According to PBEsol, Sc<sub>3</sub>TiN<sub>4</sub> [Pm-3m] has a density of 4.663 g/cm³, a mean distance to the nearest neighbour of 2.199 Å, a lattice constant a of 4.397 Å, a mean distance from Ti to its 6 nearest neighbours of 2.199 Å and a mean distance from Sc to its 6 nearest neighbours of 2.199 Å.